DFT results

compound; symmetry; system; method; d(P–O) for the nearest O atom among the neighbours of P and of its original site [angstrom]; longitudinal spring constant between phosphorus and its nearest oxygen atom among the neighbors of its relaxed and initial positions [eV/Å²]; d(P–In) for the nearest In atom among the neighbours of P and of its original site [angstrom]; longitudinal spring constant between phosphorus and its nearest indium atom among the neighbors of its relaxed and initial positions [eV/Å²]; P–In distance for the 2nd to 3rd nearest In atoms among the neighbors of P and of its initial site [angstrom]; spring constant for stretching between phosphorus and each of the 2nd through 3rd closest indium atoms adjacent to it or to its initial position [eV/Å²]
bixbyite In2O3; Ia-3, #206; P_O, charge state +1, P relaxed off-center; DFT-r2SCAN; 1.69; 18.0; 2.34; 13.4; 2.53; 6.9